Computed values

Formula & Space group & Case & Functional & Result \\
\hline
HfO2 & - & recoiling Hf atom, monoclinic baddeleyite structure, axes a < b < c, β = 99°, bonded to 7 O, 192-atom cell at 0 K, kicked about 3° off the line of one of its bonds, towards that neighbour, 3° from pointing at a bonded neighbour, 112° from the c axis, on a line that passes 0.2 Å from the O atom 2.0 Å ahead & r2SCAN molecular dynamics & maximum displacement of the primary knock-on atom after a recoil of 11.9 eV 1.12 angstrom; maximum displacement of the primary knock-on atom after a recoil of 17.2 eV 1.38 angstrom; maximum displacement of the primary knock-on atom after a recoil of 20.6 eV 1.53 angstrom; maximum displacement of the primary knock-on atom after a recoil of 24.8 eV 1.73 angstrom; maximum displacement of the primary knock-on atom after a recoil of 29.7 eV 1.98 angstrom; maximum displacement of the primary knock-on atom after a recoil of 35.7 eV 2.44 angstrom \\
cubic GaP & F-43m, #216 & Ga recoil, 4 P nearest neighbours, 144-atom supercell at 0 K, initial velocity ~3° from [111] and 3° from the vector to one of those neighbours, aimed to miss the P atom 2.4 Å ahead by 0.1 Å & r2SCAN molecular dynamics & maximum displacement of the primary knock-on atom after a recoil of 6.91 eV 1.46 angstrom; maximum displacement of the primary knock-on atom after a recoil of 8.29 eV 1.65 angstrom; maximum displacement of the primary knock-on atom after a recoil of 9.95 eV 1.28 angstrom; maximum displacement of the primary knock-on atom after a recoil of 11.9 eV 1.53 angstrom; maximum displacement of the primary knock-on atom after a recoil of 13.1 eV 1.85 angstrom; maximum displacement of the primary knock-on atom after a recoil of 14.3 eV 2.04 angstrom \\